Computed values

InGaZnO$_4$ in a low-density amorphous state at 5.53 g/cm³, In atom (bonded to 5 O at 2.09 to 2.19 Å), no defects, quench #3
functional: r2SCAN with semicore states
remark: such values missed their lab check, which had only other elements; a learned potential made the glass
¹¹⁵In quadrupolar coupling constant C_Q: -162 MHz

amorphous multicomponent oxide with In, Ga and Zn cations in a mole ratio of 5:1:3, In atom (bonded to 4 O; to 5 O without the defect; 1.93 Å from the defect) at an O vacancy (charge 0; the missing O was bonded to 3 In and 1 Zn; nearest metals In at 1.7 Å, In at 1.9 Å, Zn at 2.2 Å, In at 2.7 Å and In at 3.5 Å)
functional: HSE06 on r2SCAN geometries
remark: such values missed their lab check, which had only other elements; a learned potential made the glass
¹¹⁵In quadrupolar coupling constant C_Q: 224 MHz

amorphous multicomponent oxide with In, Ga and Zn cations in a mole ratio of 4:1:1, In atom (bonded to 5 O; 3.68 Å from the defect) at interstitial H (charge -1; as H on metal; nearest metals Zn at 1.7 Å, In at 2.1 Å, Ga at 2.2 Å, In at 3.2 Å and In at 3.7 Å)
functional: LAK on r2SCAN geometries
remark: such values missed their lab check, which had only other elements; a learned potential made the glass; usually not the lowest form at this charge; includes a lasting rearrangement of the glass
¹¹⁵In quadrupolar coupling constant C_Q: -143 MHz

amorphous ternary oxide containing indium and gallium in a mole ratio of 3 to 1, In atom (bonded to 6 O; 3.86 Å from the defect) at interstitial H (charge +1; as a hydroxyl; nearest metals In at 2.6 Å, In at 2.6 Å, Ga at 2.8 Å, In at 2.8 Å and In at 3.2 Å)
functional: LAK on r2SCAN geometries
remark: such values missed their lab check, which had only other elements; a learned potential made the glass; includes a lasting rearrangement of the glass; the sign means little, as η is near 1
¹¹⁵In quadrupolar coupling constant C_Q: -113 MHz

amorphous In-Zn oxide (In:Zn = 2:1), In atom (neighbours O at 2.07, 2.07, 2.20, 2.23, 2.35 and 2.38 Å; nearest metal Zn at 3.21 Å; 2.74 Å from the defect) at interstitial H (charge +1; as a hydroxyl; nearest metals In at 2.6 Å, Zn at 2.6 Å, In at 2.7 Å, In at 3.1 Å and In at 3.2 Å)
functional: LAK on r2SCAN geometries
remark: such values missed their lab check, which had only other elements; a learned potential made the glass; includes a lasting rearrangement of the glass
¹¹⁵In quadrupolar coupling constant C_Q: -316 MHz
η (EFG): 0.61

amorphous multicomponent oxide with In, Ga and Zn cations in a mole ratio of 4:2:3, In atom (bonded to 6 O at 2.09 to 2.40 Å), no defects, quench #5
functional: r²SCAN
remark: such values missed their lab check, which had only other elements; a learned potential made the glass
¹¹⁵In quadrupolar coupling constant C_Q: 198 MHz
η (EFG): 0.41

amorphous multicomponent oxide with In, Ga and Zn cations in a mole ratio of 2:1:1, In atom (bonded to 6 O; 3.97 Å from the defect) at an O vacancy (charge +2; the missing O was bonded to 3 In and 1 Zn; nearest metals In at 2.2 Å, In at 2.6 Å, Zn at 2.7 Å, In at 2.7 Å and In at 3.3 Å)
functional: r²SCAN
remark: such values missed their lab check, which had only other elements; a learned potential made the glass; includes a lasting rearrangement of the glass
¹¹⁵In quadrupolar coupling constant C_Q: -278 MHz
η (EFG): 0.09

amorphous In-Ga-Zn oxide (In:Ga:Zn = 2:1:2), In atom (bonded to 6 O; 2.61 Å from the defect) at an O vacancy (charge 0; the missing O was bonded to 2 In and 2 Zn; nearest metals Zn at 1.6 Å, Zn at 1.7 Å, In at 1.9 Å, In at 2.6 Å and Ga at 3.4 Å)
functional: HSE06 on r2SCAN geometries
remark: such values missed their lab check, which had only other elements; a learned potential made the glass
¹¹⁵In quadrupolar coupling constant C_Q: -245 MHz

amorphous multicomponent oxide with In, Ga and Zn cations in a mole ratio of 3:1:2, In atom (bonded to 5 O; to 6 O without the defect; 2.65 Å from the defect) at an O vacancy (charge +2; the missing O was bonded to 1 In, 1 Ga and 2 Zn; nearest metals Zn at 2.3 Å, In at 2.7 Å, Zn at 2.7 Å, Ga at 2.9 Å and Ga at 3.3 Å)
functional: HSE06 on r2SCAN geometries
remark: such values missed their lab check, which had only other elements; a learned potential made the glass
¹¹⁵In quadrupolar coupling constant C_Q: 236 MHz

amorphous ternary oxide containing indium and gallium in a mole ratio of 1 to 1, In atom (bonded to 7 O; to 6 O without the defect; 2.42 Å from the defect) at interstitial H (charge -1; as a hydroxyl; nearest metals In at 2.4 Å, Ga at 2.5 Å, In at 2.5 Å, In at 2.7 Å and Ga at 3.0 Å)
functional: r²SCAN
remark: such values missed their lab check, which had only other elements; a learned potential made the glass; metals trap two of the electrons, and in HSE06 such forms are almost never as stable as charge +1; includes a lasting rearrangement of the glass
¹¹⁵In quadrupolar coupling constant C_Q: 197 MHz
η (EFG): 0.67

amorphous ternary oxide containing indium and gallium in a mole ratio of 1 to 2, In atom (bonded to 5 O; to 6 O without the defect; 2.43 Å from the defect) at an O vacancy (charge 0; the missing O was bonded to 2 In and 1 Ga; nearest metals Ga at 1.6 Å, In at 1.9 Å, In at 2.4 Å, Ga at 3.0 Å and Ga at 3.4 Å)
functional: r²SCAN
remark: such values missed their lab check, which had only other elements; a learned potential made the glass
¹¹⁵In quadrupolar coupling constant C_Q: -129 MHz
η (EFG): 0.12

amorphous ternary oxide containing indium and zinc in a mole ratio of 1 to 2, In atom (bonded to 4 O; 3.33 Å from the defect) at an O vacancy holding two H (charge +2; as one H on metal and a hydroxyl; the missing O was bonded to 2 In and 2 Zn; nearest metals Zn at 2.0 Å, In at 2.1 Å, In at 2.6 Å, Zn at 3.0 Å and Zn at 3.0 Å)
functional: r²SCAN
remark: such values missed their lab check, which had only other elements; a learned potential made the glass
¹¹⁵In quadrupolar coupling constant C_Q: -143 MHz
η (EFG): 0.79

amorphous multicomponent oxide with In, Ga and Zn cations in a mole ratio of 3:1:1, In atom (bonded to 5 O at 2.09 to 2.18 Å), no defects, quench #3
functional: r2SCAN with semicore states
remark: such values missed their lab check, which had only other elements; a learned potential made the glass
¹¹⁵In quadrupolar coupling constant C_Q: 154 MHz

amorphous-phase In$_2$O$_3$, In atom (bonded to 5 O at 2.12 to 2.23 Å), no defects, quench #2
functional: LAK on r2SCAN geometries
remark: such values missed their lab check, which had only other elements; a learned potential made the glass; the sign means little, as η is near 1
¹¹⁵In quadrupolar coupling constant C_Q: 140 MHz

amorphous In-Zn oxide (In:Zn = 1:1), In atom (bonded to 5 O; 3.34 Å from the defect) at interstitial H (charge -1; as a hydroxyl; nearest metals In at 2.3 Å, In at 2.7 Å, Zn at 2.8 Å, In at 2.8 Å and Zn at 3.0 Å)
functional: LAK on r2SCAN geometries
remark: such values missed their lab check, which had only other elements; a learned potential made the glass; it may ionize in a larger cell; metals trap two of the electrons, and in HSE06 such forms are almost never as stable as charge +1; includes a lasting rearrangement of the glass
¹¹⁵In quadrupolar coupling constant C_Q: 226 MHz

amorphous multicomponent oxide with In, Ga and Zn cations in a mole ratio of 2:2:1, In atom (bonded to 6 O; to 5 O without the defect; 2.60 Å from the defect) at interstitial H (charge -1; as a hydroxyl; nearest metals Zn at 2.2 Å, In at 2.5 Å, In at 2.6 Å, Ga at 2.7 Å and Zn at 2.7 Å)
functional: HSE06 on r2SCAN geometries
remark: such values missed their lab check, which had only other elements; a learned potential made the glass; metals trap two of the electrons, and in HSE06 such forms are almost never as stable as charge +1; includes a lasting rearrangement of the glass
¹¹⁵In quadrupolar coupling constant C_Q: -195 MHz

amorphous In-Ga-Zn oxide (In:Ga:Zn = 5:1:6), In atom (bonded to 5 O; 3.72 Å from the defect) at an O vacancy holding one H (charge +1; as H on metal; the missing O was bonded to 1 In, 1 Ga and 2 Zn; nearest metals Ga at 1.8 Å, Zn at 2.0 Å, In at 2.1 Å, Zn at 2.7 Å and Zn at 3.0 Å)
functional: r²SCAN
remark: such values missed their lab check, which had only other elements; a learned potential made the glass
¹¹⁵In quadrupolar coupling constant C_Q: 278 MHz
η (EFG): 0.52

amorphous multicomponent oxide with In, Ga and Zn cations in a mole ratio of 3:2:1, In atom (with a share of the trapped electrons; neighbours O at 2.23, 2.23, 2.24 and 2.38 Å; nearest metal In at 2.81 Å; 4.25 Å from the defect) at interstitial H (charge -1; as a hydroxyl; nearest metals Zn at 2.3 Å, Ga at 2.5 Å, In at 2.7 Å, In at 2.7 Å and In at 2.7 Å)
functional: r²SCAN
remark: such values missed their lab check, which had only other elements; a learned potential made the glass; it may ionize in a larger cell; metals trap two of the electrons, and in HSE06 such forms are almost never as stable as charge +1; includes a lasting rearrangement of the glass; the sign means little, as η is near 1
¹¹⁵In quadrupolar coupling constant C_Q: -263 MHz
η (EFG): 0.98

amorphous multicomponent oxide with In, Ga and Zn cations in a mole ratio of 10:1:1, In atom (bonded to 6 O at 2.08 to 2.52 Å), no defects, quench #3
functional: HSE06 on r2SCAN geometries
remark: such values missed their lab check, which had only other elements; a learned potential made the glass
¹¹⁵In quadrupolar coupling constant C_Q: -247 MHz

amorphous multicomponent oxide with In, Ga and Zn cations in a mole ratio of 1:1:2, In atom (bonded to 5 O; to 6 O without the defect; 2.46 Å from the defect) at an O vacancy holding one H (charge +1; as H on metal; the missing O was bonded to 2 In and 2 Zn; nearest metals Zn at 1.9 Å, In at 2.1 Å, In at 2.5 Å, Zn at 3.0 Å and Ga at 3.4 Å)
functional: LAK on r2SCAN geometries
remark: such values missed their lab check, which had only other elements; a learned potential made the glass
¹¹⁵In quadrupolar coupling constant C_Q: -249 MHz

amorphous In-Zn oxide (In:Zn = 1:3), In atom (bonded to 5 O; 2.78 Å from the defect) at interstitial H (charge +1; as a hydroxyl; nearest metals Zn at 2.2 Å, Zn at 2.3 Å, In at 2.7 Å, In at 2.8 Å and Zn at 2.9 Å)
functional: HSE06 on r2SCAN geometries
remark: such values missed their lab check, which had only other elements; a learned potential made the glass
¹¹⁵In quadrupolar coupling constant C_Q: -231 MHz

amorphous In-Ga-Zn oxide (In:Ga:Zn = 2:1:3), In atom (bonded to 5 O; 3.03 Å from the defect) at interstitial H (charge +1; as a hydroxyl; nearest metals Zn at 2.5 Å, In at 2.7 Å, In at 2.7 Å, In at 2.7 Å and Zn at 2.9 Å)
functional: HSE06 on r2SCAN geometries
remark: such values missed their lab check, which had only other elements; a learned potential made the glass; includes a lasting rearrangement of the glass
¹¹⁵In quadrupolar coupling constant C_Q: 246 MHz